Q: What does r²SCAN give for Al₂TeS₄ (I4/m)?
A: The bulk modulus B is 23 GPa.

Task: estimate the r²SCAN result for Nb₄NiSe₈ (P6₃/mmc).
Answer: magnetization M 0.1 μB/atom